Simulation summary

Q: What does PBEsol on rescaled r2SCAN geometries give for a free-standing 0.47 nm diameter [100] nanowire of TiSi2 in Fddd (with a the shortest axis and c the longest, 6 atoms per repeat, as Ti2Si4, in a competing spin state with moments of up to 0.34 μB that sum to 0.34 μB) (remark: not checked against measurements; partly reconstructed from the ideal cut; another spin state competes)?
A: The ballistic conductance per cross-sectional area (300 K, current along the wire) is 0.860 ×10¹⁵ S/m².